Q: What does RPBE ΔSCF on r²SCAN+rVV10 geometries give for a surface Ti atom (bonded to 5 N, and to S of the adsorbate; 0.1 Å below the adsorbate-free surface's top heavy atom) beside intact adsorbed MeSH on clean (100) surface of TiN (adsorbed at an areal density of 0.86/nm²) (remark: its lab check passed, but had no case like this)?
A: The core-level Ti 2p3/2 binding-energy shift (relative to the substrate's own line) is 0.04 eV.

Q: What does RPBE ΔSCF on r²SCAN+rVV10 geometries give for a surface Ti atom (bonded to H and 8 Si, and to Si of the adsorbate; 0.1 Å above the adsorbate-free surface's top heavy atom) beside intact adsorbed SiH2Cl2 on bare TiSi2 (001) substrate (C54 phase) (adsorbed at an areal density of 0.64/nm²) (remark: its lab check passed, but had no case like this; the thin slab distorts; the surface is metastable, as it has a lower form; at best metastable, as a reacted form is lower)?
A: The core-level Ti 2p3/2 binding-energy shift (relative to the substrate's own line) is 0.51 eV.